First-principles data

ordered Hg0.5Cd0.5Te (space group Pmn21), at T = 300 K; r²SCAN+rVV10; frequency ω at which the normalized cumulative κ_L of 100 nm grains reaches 50%: 35 cm^-1; frequency ω at which the normalized cumulative κ_L of 100 nm grains reaches 90%: 76 cm^-1
Rb2PtSe2 (space group Immm), at T = 300 K; r²SCAN+rVV10; frequency ω at which the normalized cumulative κ_L of 100 nm grains reaches 50%: 51 cm^-1; frequency ω at which the normalized cumulative κ_L of 100 nm grains reaches 90%: 110 cm^-1
AgBi2RuO8 (space group Cmmm), at T = 300 K; DFT (r2SCAN); frequency ω at which the normalized cumulative κ_L of 100 nm grains reaches 50%: 74 cm^-1; frequency ω at which the normalized cumulative κ_L of 100 nm grains reaches 90%: 179 cm^-1
Li3AlMo2O6(AsO4)2 (space group P-1), at T = 300 K; DFT (r2SCAN); frequency ω at which the normalized cumulative κ_L of 100 nm grains reaches 50%: 77 cm^-1; frequency ω at which the normalized cumulative κ_L of 100 nm grains reaches 90%: 427 cm^-1
KLi6TaO6 (space group R-3m), at T = 300 K; DFT (r2SCAN); frequency ω at which the normalized cumulative κ_L of 100 nm grains reaches 50%: 86 cm^-1; frequency ω at which the normalized cumulative κ_L of 100 nm grains reaches 90%: 349 cm^-1
Li2ZnW2O8 (space group P-1), at T = 600 K; DFT (r2SCAN); frequency ω at which the normalized cumulative κ_L of 100 nm grains reaches 50%: 70 cm^-1; frequency ω at which the normalized cumulative κ_L of 100 nm grains reaches 90%: 604 cm^-1
La3CuO2S3 (space group Pnma), at T = 600 K; DFT (r2SCAN); frequency ω at which the normalized cumulative κ_L of 100 nm grains reaches 50%: 53 cm^-1; frequency ω at which the normalized cumulative κ_L of 100 nm grains reaches 90%: 150 cm^-1
Ba2Ca2Sb2O (space group I4/mmm), at T = 600 K; r²SCAN+rVV10; frequency ω at which the normalized cumulative κ_L of 100 nm grains reaches 50%: 53 cm^-1; frequency ω at which the normalized cumulative κ_L of 100 nm grains reaches 90%: 178 cm^-1
TiVO4 (space group Cm), at 600 K; r²SCAN+U; frequency ω at which the normalized cumulative κ_L of 100 nm grains reaches 50%: 124 cm^-1; frequency ω at which the normalized cumulative κ_L of 100 nm grains reaches 90%: 333 cm^-1
AlIrF6 (space group R-3), at T = 600 K; DFT (r2SCAN); frequency ω at which the normalized cumulative κ_L of 100 nm grains reaches 50%: 80 cm^-1; frequency ω at which the normalized cumulative κ_L of 100 nm grains reaches 90%: 264 cm^-1
YAgTe2O8 (space group I-4), at T = 600 K; DFT (r2SCAN); frequency ω at which the normalized cumulative κ_L of 100 nm grains reaches 50%: 54 cm^-1; frequency ω at which the normalized cumulative κ_L of 100 nm grains reaches 90%: 248 cm^-1
BaVTeO6 (space group P-31c), at 300 K; DFT (r2SCAN); frequency ω at which the normalized cumulative κ_L of 100 nm grains reaches 50%: 62 cm^-1; frequency ω at which the normalized cumulative κ_L of 100 nm grains reaches 90%: 202 cm^-1